Computed values

GaSe, sheet / r²SCAN+D3(BJ) / VBM depth below vacuum: 6.06 eV
WSSe, sheet, 180°-twisted bilayer, S-on-Se stacking / PBE+D3(BJ) (remark: doubtful) / VBM depth below vacuum: 4.35 eV
SnS2, sheet, 180°-twisted bilayer, S-on-Sn stacking / GGA-PBE / VBM depth below vacuum: 6.74 eV
VPO3, sheet / GGA-PBE (remark: doubtful: a missing or small moment may come from starting with too little spin, or none) / VBM depth below vacuum: 5.05 eV
Bi2Se3, sheet / PBE+D3(BJ) / VBM depth below vacuum: 5.91 eV
SnSb2Se2Te2, sheet, two layers, parallel, Te over Te / HSE06@PBE (remark: doubtful: the step to a band edge, which was taken from another method's bands, may not hold here) / VBM depth below vacuum: 4.87 eV
Bi2Se2Te, sheet, two layers, turned 180°, Se over Te / LDA / VBM depth below vacuum: 5.71 eV
InSe, sheet, parallel-stacked bilayer, Se on top of Se / HSEsol / VBM depth below vacuum: 6.26 eV
Ge2SbBiSe5, sheet, 2L, parallel, top-layer Se over bottom-layer Sb / RPBE (remark: doubtful) / VBM depth below vacuum: 4.76 eV
Bi2S3, sheet / HSE06+D3(BJ) / VBM depth below vacuum: 6.87 eV
ZrS2, sheet, bilayer, parallel stacking, S above subsurface S / r²SCAN+rVV10 / VBM depth below vacuum: 6.70 eV
PbBi2Te4, sheet, double layer, interlayer rotation 180°, Te over a subsurface Te site / rev-vdW-DF2 (remark: doubtful) / VBM depth below vacuum: 5.22 eV
MoTe2, sheet, 180°-twisted bilayer, Te-on-Mo stacking / HSE06 / VBM depth below vacuum: 5.17 eV
PtS2, sheet, 2L, parallel, top-layer S over bottom-layer Pt / HSE06@PBE / VBM depth below vacuum: 6.49 eV
WS2, sheet / LDA / VBM depth below vacuum: 5.93 eV
ScSbTe3, sheet, 180°-twisted bilayer, Te-on-Sb stacking / LDA (remark: doubtful) / VBM depth below vacuum: 3.55 eV